Calculated properties

## LuTiSO6 (P312, #149)
DFT (PBE) results
cell length a: 4.949 Å
cell length c: 4.685 Å
density ρ: 5.863 g cm⁻³
average nearest-neighbor distance: 1.849 Å

## Hf3ZrSe5Te3 (Pm, #6), -3% equibiaxial strain in (001)
PBE+D3(BJ) results
cell length a: 6.330 Å
unit-cell parameter b: 3.676 Å
cell length c: 12.82 Å
density ρ: 7.819 g cm⁻³
average nearest-neighbor distance: 2.696 Å
shortest Hf nearest-neighbour distance: 2.630 Å

## Nd2Co4Ni3C3 (P6/mmm, #191)
DFT (PBE) results
cell length a: 5.119 Å
cell length c: 12.51 Å

## TaNb3N4 (P3m1, #156)
DFT (PBEsol) results
cell length a: 3.146 Å
cell length c: 11.99 Å
density ρ: 8.335 g cm⁻³
average nearest-neighbor distance: 1.970 Å

## SnGe15 (P3m1, #156)
DFT (r2SCAN) results
cell length a: 4.038 Å
cell length c: 26.70 Å
density ρ: 5.320 g cm⁻³
average nearest-neighbor distance: 2.473 Å

## Ca3MnO4 (C2/m, #12), +1% equibiaxial strain in (010)
DFT (PBEsol) results
cell length a: 11.04 Å
unit-cell parameter b: 3.298 Å
cell length c: 5.799 Å
density ρ: 3.818 g cm⁻³
average nearest-neighbor distance: 2.314 Å
shortest O nearest-neighbour distance: 2.281 Å

## SrCr2As2O8 (P1)
PBE+U results
cell length a: 5.334 Å
unit-cell parameter b: 5.343 Å
cell length c: 8.214 Å

## Pb2STe (C2/m, #12), -1.5% axial strain in the [001] direction
DFT (PBEsol) results
cell length a: 7.564 Å
unit-cell parameter b: 13.28 Å
cell length c: 7.432 Å
density ρ: 8.138 g cm⁻³
average nearest-neighbor distance: 2.971 Å
shortest S nearest-neighbour distance: 2.886 Å